Q: What does mBEEF give for a neutral missing N atom (site 1 of 3) in trigonal Zr$_5$TiN$_6$ in P$\bar{3}$m1 (36-atom cell, chemical potentials of the pure elements) (remark: doubtful: it includes the strain energy of another functional's geometry)?
A: The defect formation energy is 3.31 eV.

Q: What does r2SCAN+rVV10 give for neutral H at an interstitial site in tetragonal NiAgCu$_2$ in I4/mmm (32-atom cell, chemical potentials of the pure elements)?
A: The defect formation energy is 0.19 eV.

Task: estimate the TM result for a neutral missing Sc atom (site 2 of 2) in hexagonal Sc$_4$SnC$_2$Se in P$\bar{6}$m2 (32-atom cell, chemical potentials of the pure elements) (remark: doubtful: it includes the strain energy of another functional's geometry).
Answer: defect formation energy 5.88 eV

Task: estimate the hybrid DFT (HSE06) result for a neutral Mg-on-Pt antisite in MgZr3Pt2PdAl2 in Cm (27-atom cell, from the pure elements) (remark: doubtful: it includes the strain energy of another functional's geometry).
Answer: defect formation energy 3.24 eV

Q: What does LAK give for the neutral S self-interstitial in monoclinic LaScNiS$_3$ in P2$_1$/m (24-atom cell, chemical potentials of the pure elements) (remark: doubtful: it includes the strain energy of another functional's geometry)?
A: The defect formation energy is 0.66 eV.

Task: estimate the r2SCAN+rVV10 result for La$_{\mathrm{Ba}}$ (q = 0) in RuLaBa$_2$O$_6$ in P$\bar{1}$, triclinic (30-atom cell, from the pure elements) (remark: not the ground state; doubtful: it includes the strain energy of another functional's geometry).
Answer: defect formation energy -1.08 eV

Task: estimate the PET-OMat-S (machine-learned potential) result for a neutral missing H atom in orthorhombic Ca$_2$AsH in Cmcm (32-atom cell, chemical potentials of the pure elements).
Answer: defect formation energy 1.25 eV

Q: What does DFT (r2SCAN) give for a neutral Rh antisite on the La site in tetragonal LaRuRhAs$_2$ in I$\bar{4}$m2 (25-atom cell, chemical potentials of the pure elements)?
A: The defect formation energy is 3.47 eV.

Task: estimate the DFT (PBEsol) result for a neutral Al vacancy in TiNiAl2 in P4/mmm (32-atom cell, from the pure elements).
Answer: defect formation energy 3.09 eV

Q: What does DFT (r2SCAN) give for a neutral Sb antisite on the As site (site 2 of 2) in tetragonal In$_6$P$_2$As$_3$Sb in P$\bar{4}$m2 (24-atom cell, chemical potentials of the pure elements)?
A: The defect formation energy is 0.52 eV.

Task: estimate the DFT (LDA) result for a neutral missing Ti atom (site 4 of 4) in triclinic Ti$_3$Te$_5$ in P$\bar{1}$ (tellurium-rich, 32 atoms/cell) (remark: doubtful: it includes the strain energy of another functional's geometry).
Answer: defect formation energy 0.56 eV

Task: estimate the WC result for a neutral missing Pb atom (site 2 of 3) in triclinic Pb$_3$CdSn$_3$Te$_7$ in P1 (28-atom cell, chemical potentials of the pure elements) (remark: doubtful: it includes the strain energy of another functional's geometry).
Answer: defect formation energy 1.51 eV

Q: What does DFT (PBEsol) give for a neutral Si vacancy (site 3 of 11) in Ge5Si11 in Cm (32-atom cell, Ge-rich) (remark: doubtful: a label or description may not fit the structure that was computed)?
A: The defect formation energy is 2.48 eV.

Task: estimate the DFT (LDA) result for a neutral missing W atom (8-fold site) in orthorhombic W$_2$B$_3$ in Imm2 (boron-rich, 25 atoms/cell) (remark: doubtful: it includes the strain energy of another functional's geometry).
Answer: defect formation energy 3.20 eV

Q: What does hybrid DFT (HSE06) give for a neutral Te vacancy (site 1 of 6) in Cd4Hg3SeTe6 in P1 (28-atom cell, from the pure elements)?
A: The defect formation energy is 1.94 eV.

Q: What does DFT (LDA) give for a neutral Pt-on-Ni antisite defect in rhombohedral CoPtNiSi3 in No. 160 (24-atom supercell, referenced to the pure elements) (remark: doubtful: it includes the strain energy of another functional's geometry)?
A: The defect formation energy is -0.08 eV.

Q: What does DFT (PBEsol) give for a neutral Ga antisite on the Mg site (13-fold site) in hexagonal Mg$_6$CuGa$_2$ in P$\bar{6}$2m (27-atom cell, chemical potentials of the pure elements)?
A: The defect formation energy is 0.22 eV.

Task: estimate the hybrid DFT (HSE06) result for a neutral Zn antisite on the Pt site in tetragonal SrMgPt$_2$Zn in I$\bar{4}$m2 (25-atom cell, chemical potentials of the pure elements) (remark: doubtful: it includes the strain energy of another functional's geometry).
Answer: defect formation energy 1.59 eV

Q: What does PBEsol+D3(BJ) give for neutral H at an interstitial site in rhombohedral barium hexafluoroplumbate in R$\bar{3}$m (24-atom cell, chemical potentials of the pure elements) (remark: doubtful: it includes the strain energy of another functional's geometry)?
A: The defect formation energy is -0.35 eV.

Q: What does PET-OMat-S (machine-learned potential) give for a neutral missing Au atom in tetragonal K$_2$AuBr$_4$ in P4/mmm (28-atom cell, chemical potentials of the pure elements)?
A: The defect formation energy is 0.49 eV.

Task: estimate the DFT (r2SCAN) result for a neutral missing Ge atom (site 2 of 3) in hexagonal ordered Si$_{0.5}$Ge$_{0.5}$ in P$\bar{6}$m2 (germanium-rich, 36 atoms/cell).
Answer: defect formation energy 3.74 eV

Q: What does hybrid DFT (HSE06) give for a neutral missing Se atom (site 2 of 5) in monoclinic ordered CdS$_{0.25}$Se$_{0.625}$Te$_{0.125}$ in Cm (32-atom cell, chemical potentials of the pure elements)?
A: The defect formation energy is 3.00 eV.

Q: What does DFT (r2SCAN) give for a neutral missing Ir atom in tetragonal Ti$_2$Ir$_2$Sn in P4/mbm (30-atom cell, chemical potentials of the pure elements)?
A: The defect formation energy is 2.45 eV.

Q: What does hybrid DFT (HSE06) give for neutral Cu at an interstitial site in trigonal NaSnGaF$_6$ in P312 (27-atom cell, chemical potentials of the pure elements)?
A: The defect formation energy is 2.96 eV.